At the PBEsol level, TiSiC2 (P-4m2, tetragonal) shows an elastic modulus C13 of 139.1 GPa, an elastic modulus C33 of 301.9 GPa, an elastic modulus C44 of 47.17 GPa, a ν_VRH of 0.363, a longitudinal wave velocity of the polycrystalline aggregate of 8.640 km/s and a S-wave velocity of the polycrystalline material of 4.001 km/s. At the PET-OMAD-S (machine-learned potential) level, ordered W0.5Mo0.5Si2 (P4/mmm, tetragonal) shows a polycrystalline shear modulus in the Voigt-Reuss-Hill approximation of 163.6 GPa, an E_VRH of 388.8 GPa, an elastic modulus C11 of 381.7 GPa, an elastic modulus C12 of 115.1 GPa, an elastic modulus C13 of 96.95 GPa and an elastic modulus C33 of 495.6 GPa.